First-principles data

crystal	case	functional	remark	E<sub>bind</sub> vs. free atom (> 0 if bound) [eV]
isolated Bi adatom on H-passivated Si(111) with one H per top-layer Si atom	no chemical reaction with the support	HSE06+D3(BJ)//r2SCAN+rVV10	the same calculation in r2SCAN+rVV10 missed its lab check; rests on an intact structure that is metastable against reacting with the surface	0.32